DFT results

Formula	Symmetry	Method	Energy spacing of the two uppermost valence bands [eV]
RbNaZnBr4	P21/m	r2SCAN+rVV10	0.08
C16H16BrNO	P21	r2SCAN+rVV10	0.00
NaAlUO₅	C2/c, monoclinic	r2SCAN	0.01
half-Heusler HfIrSb	F4̄3m, cubic	r2SCAN	0.00
C₁₅H₉Br₂NO₃	P1̄, triclinic	r2SCAN+rVV10	0.00
antiperovskite Li₃HSe	-	r2SCAN	2.27
RbNaAgSb	P21/m	r2SCAN+rVV10	0.11
YSnO2N	P63cm	r2SCAN	0.00
TaNS	R-3m	r2SCAN+rVV10	0.00
Tl₄ThSe₄	C2/m, monoclinic	r2SCAN+rVV10	0.11
NaBrF₆	R3̄, rhombohedral	r2SCAN	1.49
PHF₂	P2₁2₁2₁, orthorhombic	r2SCAN+rVV10	0.00